formula, symmetry, case, theory, remark, net magnetization [μB/atom]
NbO6TaV, #8, -, DFT-r2SCAN, -, 0.3
C2ErNi, #38, -, HISS, -, 0.8
NiPtRh6, #65, -, DFT (LDA), doubtful, 0.0
I6Mg2V, #162, "freestanding sheet, 1L nanosheet", PBEsol+SOC, -, 0.3
Al3FeMn2 (110) surface, #123, thickness t = 8.0 Å, vdW-DF, -, 1.0
Co3Ni2Pd (110) surface, #123, thickness t = 5.3 Å, DFT-r2SCAN, -, 1.3
FePt5 (10-10) surface, #189, thickness t = 4.1 Å, DFT-PBEsol, -, 0.9
Fe2MnNi2Pd, #123, -, r²SCAN+rVV10, -, 1.9